Task: estimate the PBEsol + Landauer transport result for the Σ35 (513)[11-2] symmetric tilt grain boundary in fcc Al (remark: the same calculation in r2SCAN missed its lab check).
Answer: AR 0.313 fΩ m², average probability of electron reflection 31.7 % and Landauer G/A 1.012 ×10¹⁵ S/m²

Task: estimate the PBEsol + Landauer transport result for 7 N atoms per nm² between two MnP-type NiSi(010) crystals (stacking from bottom to top, close-packed rows parallel) (remark: the same calculation in r2SCAN missed its lab check on sharp joins of pure metals; an idealized interface).
Answer: AR 2.24 fΩ m², average probability of electron reflection 56.0 % and Landauer G/A 0.2504 ×10¹⁵ S/m²